* LaMgPdSi2 (I-4m2): DFT-r2SCAN elastic constant (C11) 164 GPa, elastic constant (C12) 64.8 GPa, elastic constant (C13) 62.9 GPa, elastic constant (C33) 176 GPa, elastic constant (C44) 79.7 GPa, elastic constant (C66) 61.7 GPa
* LaFeGe2 (#2): DFT-r2SCAN elastic constant (C45) -0.2 GPa, elastic constant (C46) -2.2 GPa, elastic constant (C56) 3.1 GPa